Simulation summary

dehydrated amorphous SiO2 surface exposing strained silicon atoms and bearing 1.4 free OH groups per square nanometer, O atom (in C2H3O2; bonded to C) of reacted acetic acid (split into C2H3O2 (on Si) and H (on O)), areal coverage of 0.69 per square nanometer by PBEsol ΔSCF on r2SCAN+rVV10 geometries (remark: not checked against measurements; one small patch, and a learned potential made the glass; the surface is metastable, as it has a lower form; other products may be lower) => core-level O 1s binding-energy shift (relative to O bonded to C in gaseous AcOH) -0.10 eV
slab model of the orthorhombic Pca21 HfO2 (101) surface (free-standing, 6 cation layers), c-axis polarization, 36 Å² cell, 3 H2O added to each surface, 1 H⁺ relocated from the positively poled to the negatively poled surface by one-shot HSE06 on r2SCAN+rVV10 orbitals and geometries (remark: this method missed its lab check; sensitive to the arrangement of H; the k-mesh can miss a band edge) => ionisation energy (from the bulk band edge, polarization's positive face) 6.14 eV, ionisation energy (from the bulk band edge, polarization's negative face) 6.33 eV
cyclo[C(CH(CH3)2)CH2CH2CH(CH3)CHCH](ads) → cyclo[C(CH(CH3)2)CH2CH2C(CH3)CHCH](ads) + H(ads) on Ru(10-15) by rev-vdW-DF2 (remark: not checked against measurements) => reaction energy (each species adsorbed separately) -0.49 eV
HNEt2 adsorbed on Si0.5Ge0.5(100)-(2×1), with one H on each dimer atom, coverage 0.82 per nm², intact by r2SCAN+rVV10 (remark: one random arrangement of the alloy) => deformation energy of the surface 0.01 eV, deformation energy of the adsorbate 0.01 eV, interaction energy of the deformed adsorbate and surface -0.40 eV, nonlocal dispersion term of the adsorption energy -0.28 eV